DFT results

compound; case; functional; remark; Fermi level, counted upwards from the conduction band minimum, at which the ion takes two electrons and parts into a neutral O vacancy and a distant ion (charge +1) [eV]
fluorine substituting for oxygen in amorphous indium gallium oxide with In:Ga = 3:1; site: O, original bonds: O–Ga 1.93 Å, O–Ga 1.93 Å, O–In 2.13 Å; HSE06; "a learned potential made the glass; not checked against measurements; one site in one model"; 0.80
Cl on O's site in amorphous Ga-Zn oxide (Ga:Zn = 1:2); at an O site originally bonded to Ga at 1.89 Å, Zn at 1.96 Å, Zn at 2.01 Å, Zn at 2.02 Å; DD-PBE0; "a learned potential made the glass; not checked against measurements; one site in one model"; -0.20